Calculated properties

Task: estimate the r²SCAN + SOC result for electrons in ZrSnO3 (R-3).
Answer: Seebeck coefficient at 300 K and a carrier concentration of 1e+18 cm⁻³ -717 uV/K, Seebeck coefficient at 300 K and a carrier concentration of 1e+19 cm⁻³ -519 uV/K, Seebeck coefficient at 300 K and a carrier concentration of 1e+20 cm⁻³ -321 uV/K and Seebeck coefficient at 300 K and a carrier concentration of 1e+21 cm⁻³ -126 uV/K

Task: estimate the HSE06 + SOC result for holes in WC-type NbN (P-6m2).
Answer: Seebeck coefficient at 300 K and a carrier concentration of 1e+18 cm⁻³ 6 uV/K, Seebeck coefficient at 300 K and a carrier concentration of 1e+19 cm⁻³ 8 uV/K, Seebeck coefficient at 300 K and a carrier concentration of 1e+20 cm⁻³ 23 uV/K and Seebeck coefficient at 300 K and a carrier concentration of 1e+21 cm⁻³ 37 uV/K

Task: estimate the HSE06 + SOC result for conduction electrons in AgIn5Se4S4 (P-42m).
Answer: Seebeck coefficient at 300 K and a carrier concentration of 1e+18 cm⁻³ -275 uV/K, Seebeck coefficient at 300 K and a carrier concentration of 1e+19 cm⁻³ -108 uV/K and Seebeck coefficient at 300 K and a carrier concentration of 1e+20 cm⁻³ -29 uV/K

Q: What does r²SCAN + SOC give for electrons in TmPO4 (I41/amd)?
A: The Seebeck coefficient at 300 K and a carrier concentration of 1e+18 cm⁻³ is -567 uV/K, the Seebeck coefficient at 300 K and a carrier concentration of 1e+19 cm⁻³ is -378 uV/K, the Seebeck coefficient at 300 K and a carrier concentration of 1e+20 cm⁻³ is -227 uV/K and the Seebeck coefficient at 300 K and a carrier concentration of 1e+21 cm⁻³ is -96 uV/K.

Task: estimate the HSE06 + SOC result for hole carriers in scheelite-type KReO4 (remark: The holes are so heavy that they may hop rather than move in bands, which the calculation assumes).
Answer: Seebeck coefficient at 300 K and a carrier concentration of 1e+18 cm⁻³ 780 uV/K, Seebeck coefficient at 300 K and a carrier concentration of 1e+19 cm⁻³ 582 uV/K, Seebeck coefficient at 300 K and a carrier concentration of 1e+20 cm⁻³ 386 uV/K and Seebeck coefficient at 300 K and a carrier concentration of 1e+21 cm⁻³ 206 uV/K

Task: estimate the r²SCAN + SOC result for electrons in InMoO4F (C2/m).
Answer: Seebeck coefficient at 300 K and a carrier concentration of 1e+18 cm⁻³ -690 uV/K, Seebeck coefficient at 300 K and a carrier concentration of 1e+19 cm⁻³ -492 uV/K, Seebeck coefficient at 300 K and a carrier concentration of 1e+20 cm⁻³ -295 uV/K and Seebeck coefficient at 300 K and a carrier concentration of 1e+21 cm⁻³ -111 uV/K

Q: What does r²SCAN + SOC give for hole carriers in BaZnSn2F8 (P-1)?
A: The Seebeck coefficient at 300 K and a carrier concentration of 1e+18 cm⁻³ is 659 uV/K, the Seebeck coefficient at 300 K and a carrier concentration of 1e+19 cm⁻³ is 461 uV/K, the Seebeck coefficient at 300 K and a carrier concentration of 1e+20 cm⁻³ is 264 uV/K and the Seebeck coefficient at 300 K and a carrier concentration of 1e+21 cm⁻³ is 82 uV/K.

Task: estimate the r²SCAN + SOC result for conduction electrons in Y3Mg2Sb3O14 (R-3m).
Answer: Seebeck coefficient at 300 K and a carrier concentration of 1e+18 cm⁻³ -381 uV/K, Seebeck coefficient at 300 K and a carrier concentration of 1e+19 cm⁻³ -192 uV/K and Seebeck coefficient at 300 K and a carrier concentration of 1e+20 cm⁻³ -59 uV/K

Task: estimate the r²SCAN + SOC result for holes in SrSeO3 (Pnma).
Answer: Seebeck coefficient at 300 K and a carrier concentration of 1e+18 cm⁻³ 730 uV/K, Seebeck coefficient at 300 K and a carrier concentration of 1e+19 cm⁻³ 532 uV/K, Seebeck coefficient at 300 K and a carrier concentration of 1e+20 cm⁻³ 334 uV/K and Seebeck coefficient at 300 K and a carrier concentration of 1e+21 cm⁻³ 140 uV/K

Task: estimate the HSE06 + SOC result for conduction electrons in AgIn2SbTe2 (I-4m2).
Answer: Seebeck coefficient at 300 K and a carrier concentration of 1e+18 cm⁻³ -124 uV/K and Seebeck coefficient at 300 K and a carrier concentration of 1e+19 cm⁻³ -44 uV/K

Task: estimate the r²SCAN + SOC result for electrons in RbCu2VS4 (Ama2) (remark: The undoped crystal's own electrons and holes change the coefficient by 10 μV/K or more up to 10¹⁹ per cm³ at 900 K, and the second set's often at heavier doping and lower temperature too. Those values hang on the gap, and on giving electrons and holes the same relaxation time. r2SCAN usually makes a gap too narrow. HSE06 gives these bands a gap of 2.13 eV; The electrons are so heavy that they may hop rather than move in bands, which the calculation assumes).
Answer: Seebeck coefficient at 300 K and a carrier concentration of 1e+18 cm⁻³ -721 uV/K, Seebeck coefficient at 300 K and a carrier concentration of 1e+19 cm⁻³ -523 uV/K, Seebeck coefficient at 300 K and a carrier concentration of 1e+20 cm⁻³ -326 uV/K and Seebeck coefficient at 300 K and a carrier concentration of 1e+21 cm⁻³ -144 uV/K

Task: estimate the r²SCAN + SOC result for electrons in Rb2S2 (P-62m).
Answer: Seebeck coefficient at 300 K and a carrier concentration of 1e+18 cm⁻³ -464 uV/K, Seebeck coefficient at 300 K and a carrier concentration of 1e+19 cm⁻³ -270 uV/K, Seebeck coefficient at 300 K and a carrier concentration of 1e+20 cm⁻³ -108 uV/K and Seebeck coefficient at 300 K and a carrier concentration of 1e+21 cm⁻³ -47 uV/K

Q: What does r²SCAN + SOC give for conduction electrons in CaMgS2 (R-3m)?
A: The Seebeck coefficient at 300 K and a carrier concentration of 1e+18 cm⁻³ is -509 uV/K, the Seebeck coefficient at 300 K and a carrier concentration of 1e+19 cm⁻³ is -313 uV/K, the Seebeck coefficient at 300 K and a carrier concentration of 1e+20 cm⁻³ is -135 uV/K and the Seebeck coefficient at 300 K and a carrier concentration of 1e+21 cm⁻³ is -35 uV/K.

Task: estimate the r²SCAN + SOC result for hole carriers in BaGe2P2 (P42mc) (remark: The undoped crystal's own electrons and holes change the coefficient by 10 μV/K or more up to 10¹⁸ per cm³ at 900 K, and the second set's often at heavier doping and lower temperature too. Those values hang on the gap, and on giving electrons and holes the same relaxation time. r2SCAN usually makes a gap too narrow. HSE06 gives these bands a gap of 1.25 eV).
Answer: Seebeck coefficient at 300 K and a carrier concentration of 1e+18 cm⁻³ 361 uV/K, Seebeck coefficient at 300 K and a carrier concentration of 1e+19 cm⁻³ 176 uV/K, Seebeck coefficient at 300 K and a carrier concentration of 1e+20 cm⁻³ 55 uV/K and Seebeck coefficient at 300 K and a carrier concentration of 1e+21 cm⁻³ 40 uV/K

Task: estimate the r²SCAN + SOC result for conduction electrons in Hg3Se2S (Cc) (remark: The undoped crystal's own electrons and holes change the coefficient by 10 μV/K or more up to 10¹⁸ per cm³ at 300 K, up to 10¹⁹ at 600 K and up to 10¹⁹ at 900 K, and the second set's often at heavier doping and lower temperature too. Those values hang on the gap, and on giving electrons and holes the same relaxation time. r2SCAN can close a real gap. HSE06 gives these bands no gap).
Answer: Seebeck coefficient at 300 K and a carrier concentration of 1e+18 cm⁻³ -64 uV/K, Seebeck coefficient at 300 K and a carrier concentration of 1e+19 cm⁻³ -64 uV/K and Seebeck coefficient at 300 K and a carrier concentration of 1e+20 cm⁻³ -22 uV/K

Task: estimate the HSE06 + SOC result for electrons in Ba6Te2Se3S (C2/m).
Answer: Seebeck coefficient at 300 K and a carrier concentration of 1e+18 cm⁻³ -491 uV/K, Seebeck coefficient at 300 K and a carrier concentration of 1e+19 cm⁻³ -296 uV/K, Seebeck coefficient at 300 K and a carrier concentration of 1e+20 cm⁻³ -123 uV/K and Seebeck coefficient at 300 K and a carrier concentration of 1e+21 cm⁻³ -30 uV/K

Task: estimate the HSE06 + SOC result for conduction electrons in AgHg2GaS4 (I-42m).
Answer: Seebeck coefficient at 300 K and a carrier concentration of 1e+18 cm⁻³ -235 uV/K, Seebeck coefficient at 300 K and a carrier concentration of 1e+19 cm⁻³ -83 uV/K and Seebeck coefficient at 300 K and a carrier concentration of 1e+20 cm⁻³ -24 uV/K

Task: estimate the HSE06 + SOC result for conduction electrons in Li3OBr antiperovskite.
Answer: Seebeck coefficient at 300 K and a carrier concentration of 1e+18 cm⁻³ -494 uV/K, Seebeck coefficient at 300 K and a carrier concentration of 1e+19 cm⁻³ -299 uV/K, Seebeck coefficient at 300 K and a carrier concentration of 1e+20 cm⁻³ -125 uV/K and Seebeck coefficient at 300 K and a carrier concentration of 1e+21 cm⁻³ -37 uV/K

Q: What does r²SCAN + SOC give for hole carriers in low-cristobalite AlPO4 (C2221)?
A: The Seebeck coefficient at 300 K and a carrier concentration of 1e+18 cm⁻³ is 639 uV/K, the Seebeck coefficient at 300 K and a carrier concentration of 1e+19 cm⁻³ is 442 uV/K, the Seebeck coefficient at 300 K and a carrier concentration of 1e+20 cm⁻³ is 255 uV/K and the Seebeck coefficient at 300 K and a carrier concentration of 1e+21 cm⁻³ is 136 uV/K.

Task: estimate the HSE06 + SOC result for conduction electrons in Sr2HfSnO6 (P21/c).
Answer: Seebeck coefficient at 300 K and a carrier concentration of 1e+18 cm⁻³ -374 uV/K, Seebeck coefficient at 300 K and a carrier concentration of 1e+19 cm⁻³ -186 uV/K and Seebeck coefficient at 300 K and a carrier concentration of 1e+20 cm⁻³ -57 uV/K

Task: estimate the HSE06 + SOC result for conduction electrons in Cs2S3 (Cmc21).
Answer: Seebeck coefficient at 300 K and a carrier concentration of 1e+18 cm⁻³ -478 uV/K, Seebeck coefficient at 300 K and a carrier concentration of 1e+19 cm⁻³ -283 uV/K, Seebeck coefficient at 300 K and a carrier concentration of 1e+20 cm⁻³ -113 uV/K and Seebeck coefficient at 300 K and a carrier concentration of 1e+21 cm⁻³ -27 uV/K

Q: What does r²SCAN + SOC give for hole carriers in ordered PbZr0.8Ti0.2O3 (Cm)?
A: The Seebeck coefficient at 300 K and a carrier concentration of 1e+18 cm⁻³ is 536 uV/K, the Seebeck coefficient at 300 K and a carrier concentration of 1e+19 cm⁻³ is 340 uV/K, the Seebeck coefficient at 300 K and a carrier concentration of 1e+20 cm⁻³ is 169 uV/K and the Seebeck coefficient at 300 K and a carrier concentration of 1e+21 cm⁻³ is 58 uV/K.

Q: What does HSE06 + SOC give for conduction electrons in ordered AgSn0.5Si0.5Te2 (Fmm2)?
A: The Seebeck coefficient at 300 K and a carrier concentration of 1e+18 cm⁻³ is -303 uV/K, the Seebeck coefficient at 300 K and a carrier concentration of 1e+19 cm⁻³ is -128 uV/K and the Seebeck coefficient at 300 K and a carrier concentration of 1e+20 cm⁻³ is -41 uV/K.

Task: estimate the HSE06 + SOC result for hole carriers in Bi2OF4 (C2/c).
Answer: Seebeck coefficient at 300 K and a carrier concentration of 1e+18 cm⁻³ 712 uV/K, Seebeck coefficient at 300 K and a carrier concentration of 1e+19 cm⁻³ 514 uV/K, Seebeck coefficient at 300 K and a carrier concentration of 1e+20 cm⁻³ 316 uV/K and Seebeck coefficient at 300 K and a carrier concentration of 1e+21 cm⁻³ 125 uV/K

Q: What does HSE06 + SOC give for conduction electrons in SrCa2Te3 (Immm)?
A: The Seebeck coefficient at 300 K and a carrier concentration of 1e+18 cm⁻³ is -477 uV/K, the Seebeck coefficient at 300 K and a carrier concentration of 1e+19 cm⁻³ is -282 uV/K, the Seebeck coefficient at 300 K and a carrier concentration of 1e+20 cm⁻³ is -111 uV/K and the Seebeck coefficient at 300 K and a carrier concentration of 1e+21 cm⁻³ is -28 uV/K.

Q: What does HSE06 + SOC give for holes in LiNO3·3H2O (Cmcm) (remark: The holes are so heavy that they may hop rather than move in bands, which the calculation assumes)?
A: The Seebeck coefficient at 300 K and a carrier concentration of 1e+18 cm⁻³ is 776 uV/K, the Seebeck coefficient at 300 K and a carrier concentration of 1e+19 cm⁻³ is 577 uV/K, the Seebeck coefficient at 300 K and a carrier concentration of 1e+20 cm⁻³ is 379 uV/K and the Seebeck coefficient at 300 K and a carrier concentration of 1e+21 cm⁻³ is 183 uV/K.

Q: What does HSE06 + SOC give for hole carriers in K3ScSi2O7 (P63/mmc)?
A: The Seebeck coefficient at 300 K and a carrier concentration of 1e+18 cm⁻³ is 617 uV/K, the Seebeck coefficient at 300 K and a carrier concentration of 1e+19 cm⁻³ is 419 uV/K, the Seebeck coefficient at 300 K and a carrier concentration of 1e+20 cm⁻³ is 222 uV/K and the Seebeck coefficient at 300 K and a carrier concentration of 1e+21 cm⁻³ is 54 uV/K.

Q: What does hybrid DFT (HSE06) give for conduction electrons in Ba3Tb2O5Cl2 (I4/mmm)?
A: The Seebeck coefficient at 300 K and a carrier concentration of 1e+18 cm⁻³ is -448 uV/K, the Seebeck coefficient at 300 K and a carrier concentration of 1e+19 cm⁻³ is -254 uV/K, the Seebeck coefficient at 300 K and a carrier concentration of 1e+20 cm⁻³ is -94 uV/K and the Seebeck coefficient at 300 K and a carrier concentration of 1e+21 cm⁻³ is -26 uV/K.

Task: estimate the r²SCAN + SOC result for hole carriers in CaP2 (P21/c) (remark: The undoped crystal's own electrons and holes change the coefficient by 10 μV/K or more up to 10¹⁸ per cm³ at 900 K, and the second set's often at heavier doping and lower temperature too. Those values hang on the gap, and on giving electrons and holes the same relaxation time. r2SCAN usually makes a gap too narrow. HSE06 gives these bands a gap of 1.52 eV).
Answer: Seebeck coefficient at 300 K and a carrier concentration of 1e+18 cm⁻³ 479 uV/K, Seebeck coefficient at 300 K and a carrier concentration of 1e+19 cm⁻³ 284 uV/K, Seebeck coefficient at 300 K and a carrier concentration of 1e+20 cm⁻³ 110 uV/K and Seebeck coefficient at 300 K and a carrier concentration of 1e+21 cm⁻³ 33 uV/K

Task: estimate the r²SCAN + SOC result for conduction electrons in C6H15NO8 (P21) (remark: The electrons are so heavy that they may hop rather than move in bands, which the calculation assumes).
Answer: Seebeck coefficient at 300 K and a carrier concentration of 1e+18 cm⁻³ -722 uV/K, Seebeck coefficient at 300 K and a carrier concentration of 1e+19 cm⁻³ -523 uV/K, Seebeck coefficient at 300 K and a carrier concentration of 1e+20 cm⁻³ -325 uV/K and Seebeck coefficient at 300 K and a carrier concentration of 1e+21 cm⁻³ -125 uV/K

Q: What does r²SCAN + SOC give for conduction electrons in half-Heusler TiCoSb (F-43m) (remark: The undoped crystal's own electrons and holes change the coefficient by 10 μV/K or more up to 10¹⁹ per cm³ at 900 K, and the second set's often at heavier doping and lower temperature too. Those values hang on the gap, and on giving electrons and holes the same relaxation time. HSE06 gives these bands a gap of 1.40 eV)?
A: The Seebeck coefficient at 300 K and a carrier concentration of 1e+18 cm⁻³ is -685 uV/K, the Seebeck coefficient at 300 K and a carrier concentration of 1e+19 cm⁻³ is -487 uV/K, the Seebeck coefficient at 300 K and a carrier concentration of 1e+20 cm⁻³ is -291 uV/K and the Seebeck coefficient at 300 K and a carrier concentration of 1e+21 cm⁻³ is -116 uV/K.

Q: What does r²SCAN + SOC give for conduction electrons in CaMgZnF6 (P-31c)?
A: The Seebeck coefficient at 300 K and a carrier concentration of 1e+18 cm⁻³ is -419 uV/K, the Seebeck coefficient at 300 K and a carrier concentration of 1e+19 cm⁻³ is -226 uV/K and the Seebeck coefficient at 300 K and a carrier concentration of 1e+20 cm⁻³ is -74 uV/K.